Calculated properties

Crystal & Case & Functional & Remark & Result \\
\hline
bare (-111) surface of monoclinic HfO2 & surface O atom (bonded to 2 Hf, and to Ga of the adsorbate; level with the adsorbate-free surface's top heavy atom) beside intact adsorbed GaEt3, at a coverage of 0.76/nm² & r2SCAN ΔSCF on r2SCAN+rVV10 geometries & its lab check passed, but had no case like this & oxygen 1s ionisation energy referred to the adsorbate-free surface's vacuum level after calibration against a single measured line 534.88 eV; ΔE_B(O 1s) relative to the substrate line -0.60 eV; initial-state O 1s chemical shift referenced to the substrate signal -0.75 eV; final-state contribution to the O 1s core-level shift relative to the substrate peak 0.15 eV \\
amorphous SiO2 bearing 4.1 silicon-bound CH3 groups per square nanometer & surface O atom (bonded to 2 Si, and to Hf of the adsorbate; 1.5 Å below the adsorbate-free surface's top heavy atom; one of 2 alike) beside intact adsorbed HfCl4, at a coverage of 0.69/nm² & PBEsol ΔSCF on r2SCAN+rVV10 geometries & its lab check passed, but had no case like this; one small patch, and a learned potential made the glass; at best metastable, as a reacted form is lower & oxygen 1s ionisation energy referred to the adsorbate-free surface's vacuum level after calibration against a single measured line 537.78 eV; ΔE_B(O 1s) relative to the substrate line 0.48 eV \\
hydroxylated α-Al2O3(0001) (15.3 bridging OH/nm²) & surface O atom (bonded to H and 2 Al, and to Al of the adsorbate; level with the adsorbate-free surface's top heavy atom; one of 2 alike) beside the adsorbed product of the step O-H* + AlMe2Cl → O-AlMeCl* + CH4, at a coverage of 0.73/nm² & PBEsol ΔSCF on r2SCAN+rVV10 geometries & its lab check passed, but had no case like this; the product may have lower forms & oxygen 1s ionisation energy referred to the adsorbate-free surface's vacuum level after calibration against a single measured line 536.44 eV; ΔE_B(O 1s) relative to the substrate line 2.10 eV \\